Calculated properties

compound; space group; case; theory; result
In3GaP2As2; P3m1; neutral In vacancy defect (next to 4 P), 32-atom simulation cell, with respect to the elemental phases; SevenNet-l3i5 (machine-learned potential); defect formation enthalpy ΔHf 2.90 eV
HfSnS3Se; P3m1; Cl-on-S substitution (site 2 of 3), 1-in-12 replacement; PET-OMat-S+D3(BJ) (machine-learned potential); substitutional energy -0.30 eV